{"formula": "Ti2Nb2C3", "sg": "I4/mmm, No. 139", "xc": "PBEsol", "bulk modulus [GPa]": 243}
{"formula": "TiPtSi", "sg": "P-62m, No. 189", "xc": "r2SCAN", "elastic Debye temperature [K]": 425.6}